Calculated properties

Task: estimate the RPBE + dilute-defect thermodynamics result for Cu on Al's site in Cu2Al3 (space group P-3m1) (the 2d Al site) (remark: not checked against measurements; defects are too plentiful for the dilute model).
Answer: effective formation energy at low temperature (stoichiometric crystal) 0.23 eV

Q: What does RPBE + dilute-defect thermodynamics give for an aluminum vacancy (VAl) in Al6Re (space group Cmcm, orthorhombic) (Al 8e site) (remark: not checked against measurements)?
A: The effective formation energy at low temperature (stoichiometric crystal) is 1.87 eV.

Q: What does r2SCAN + dilute-defect thermodynamics give for interstitial Al in Al3Ti (space group I4/mmm) (D022 structure) (remark: not checked against measurements; a host atom left its site as it relaxed)?
A: The effective formation energy at low temperature (stoichiometric crystal) is 2.32 eV.

Q: What does RPBE + dilute-defect thermodynamics give for interstitial Si in Ru2Si (space group Pnma) (remark: not checked against measurements; a host atom left its site as it relaxed; may depend on the cell's size)?
A: The effective formation energy at low temperature (stoichiometric crystal) is 2.91 eV.

Q: What does RPBE + dilute-defect thermodynamics give for interstitial Ti in Al2Ti (space group Cmmm) (with the a axis shorter than b) (remark: not checked against measurements)?
A: The effective formation energy at low temperature (stoichiometric crystal) is 3.93 eV.

Q: What does RPBE + dilute-defect thermodynamics give for a silicon vacancy (VSi) in NbSi2 (space group P6_222, hexagonal) (remark: not checked against measurements)?
A: The effective formation energy at low temperature (stoichiometric crystal) is 2.19 eV.

Task: estimate the PBEsol + dilute-defect thermodynamics result for Si vacancy in TiSi2 (space group Fddd) (with a the shortest axis and c the longest) (remark: not checked against measurements).
Answer: effective formation energy at low temperature (stoichiometric crystal) 2.71 eV

Q: What does RPBE + dilute-defect thermodynamics give for the palladium self-interstitial (Pd_{i}) in Pd2Si (space group P-62m, hexagonal) (remark: not checked against measurements; the crystal distorts easily, so it may depend on the cell; a host atom left its site as it relaxed; may depend on the cell's size)?
A: The effective formation energy at low temperature (stoichiometric crystal) is 0.67 eV.